DFT results

## monoclinic AlAsInSb (Cm), neutral Sb vacancy (V$_{Sb}$) (site 4 of 4), 32-atom cell, chemical potentials of the pure elements
PET-MAD-S 1.6 (machine-learned potential) results
energy of formation: 2.27 eV

## rock-salt ScN (Fm-3m), neutral N vacancy, 32-atom cell, Sc-rich
rev-vdW-DF2 results
remark: doubtful: it includes the strain energy of another functional's geometry
energy of formation: -0.51 eV